VS$_2$ in #136
functional: r2SCAN meta-GGA
a: 5.702 Å
c lattice constant: 3.201 Å
mass density: 3.671 g/cm^3
average nearest-neighbor distance ⟨d$_{NN}$⟩: 2.291 Å
minimum first-shell distance around S: 2.291 Å
longest center-to-vertex distance in the S coordination polyhedron: 2.393 Å

ScAgHfSe$_4$ in #74
functional: r2SCAN meta-GGA
a: 7.863 Å
length of lattice vector b: 7.950 Å
c lattice constant: 11.21 Å
mass density: 6.132 g/cm^3
average nearest-neighbor distance ⟨d$_{NN}$⟩: 2.624 Å